monoclinic Cd1 Mg1 S3 Se1 Zn2 (Cm) / LDA (remark: doubtful: it includes the strain energy of another functional's geometry) / formation enthalpy: -0.92 eV per atom
ZnSnAsP (Cc) / optB86b-vdW (remark: doubtful: it includes the strain energy of another functional's geometry) / formation enthalpy: -0.17 eV per atom
trigonal Ge1 S6 Sr1 Te1 (P312) / PBEsol (remark: doubtful: it includes the strain energy of another functional's geometry) / formation enthalpy: -0.36 eV per atom
FeCoN (Pmn21) / PET-OMat-S (machine-learned potential) / formation enthalpy: -0.02 eV per atom
cubic In4 P1 Sb3 (P-43m) / revPBE+D3(BJ) / formation enthalpy: 0.00 eV per atom
monoclinic Au3 Pd2 (C2/m) / PBEsol / formation enthalpy: -0.07 eV per atom
orthorhombic Al2 Ga2 N3 P1 (Fmm2) / PBE / formation enthalpy: -0.65 eV per atom
trigonal Ge3 Si1 Sn2 (P3m1) / rev-vdW-DF2 (remark: doubtful: it includes the strain energy of another functional's geometry) / formation enthalpy: 0.11 eV per atom
Nb2AlC MAX phase (P63/mmc) / SevenNet-0 (machine-learned potential) / formation enthalpy: -0.56 eV per atom
Si5C3Ge2 (I-4m2) / LDA (remark: doubtful: it includes the strain energy of another functional's geometry) / formation enthalpy: 0.24 eV per atom
monoclinic Ga2S3 (Cc) / PBE+D3(BJ) (remark: doubtful: it includes the strain energy of another functional's geometry) / formation enthalpy: -0.78 eV per atom; vs measured: formation enthalpy -122.8 kcal/mol (298 K)
NaTiNBr (R3m) / MACE-MPA-0 (machine-learned potential) / formation enthalpy: -1.12 eV per atom